DFT results

| Crystal | Space group | System | Method | Result |
|---|---|---|---|---|
| Al7BN8 | Cm | N vacancy, site 2a at 0.42 0 0.67, in the growth that favours it most | r2SCAN with HSE06 band edges | defect formation energy at the valence band maximum (q = -3) 18.09 eV |
| Sn3Se4 | R-3m | (01-18) surface, ending in half a plane of SnSe2 over Se | r2SCAN+rVV10 | Sn surface-atom displacement along the outward normal, referenced to the slab center 0.06 angstrom |